Within hybrid DFT (HSE06), Pb2Zn2S3Te (Amm2) is found to have a cell length a of 4.121 Å, a b lattice parameter of 9.188 Å, a length of lattice vector c of 11.85 Å, a density of 5.690 g cm⁻³, a mean NN distance of 2.552 Å and a shortest center-to-vertex distance in the Pb coordination polyhedron of 2.820 Å.
Within PET-MAD-S 1.6 (machine-learned potential), hafnium nickel sulfide (HfNi4S4) (I-42m) (+1% biaxial strain in the (110) plane, other dimensions held) is found to have a ΔE vs. the undeformed cell of 2.459 meV/atom and an avg. in-plane stress (+ = tension) of 2.378 GPa.
palladium germanide (Pd2Ge3) (P63/mmc) was studied in DFT (r2SCAN), where its density of states within about 0.2 eV of the Fermi energy equals 0.333 states/eV per atom.
Within r2SCAN+D3(BJ), CoSi4O10 (P4/ncc) is found to have a formation energy per atom of -2.48 eV per atom.